Calculated properties

[r2SCAN+rVV10] anatase TiO2 with 1 Ga for Ti and 1 Sb for Ti in 16 formula units, lowest arrangement found, stress-free, space group Pm (remark: not checked against measurements): average length of the bonds to titanium = 1.946 Å, Ti-site ECoN = 5.9, average length of the bonds to antimony = 1.966 Å, Sb-site ECoN = 6, average length of the bonds to gallium = 1.974 Å, Ga-site ECoN = 6